DFT results

crystal & space group & case & method & maximum first-shell bond length around selenium [Å] & ΔV/V$_{0}$ [%] \\
\hline
PbHgSe$_{2}$ & Amm2 & under 4 GPa & r2SCAN+rVV10 & 2.978 & -7.747 \\